| formula | system | functional | remark | core-level W 4f7/2 binding energy (from the Fermi level, calibrated to one measured line) [eV] | core-level W 4f7/2 binding-energy shift (relative to the substrate's own line) [eV] | initial-state part of the W 4f7/2 shift (relative to the substrate's own line) [eV] | final-state (screening) part of the W 4f7/2 shift (relative to the substrate's own line) [eV] |
|---|---|---|---|---|---|---|---|
| adsorbate-free W(110) | surface W atom (bonded to 10 W, and to O of the adsorbate; 0.1 Å above the adsorbate-free surface's top heavy atom; one of 3 alike) beside intact adsorbed acetic acid, coverage 0.88 per nm² | r²SCAN ΔSCF on r²SCAN+rVV10 geometries | its lab check passed, but had no case like this; at best metastable, as a reacted form is lower | 31.39 | 0.00 | 0.17 | -0.17 |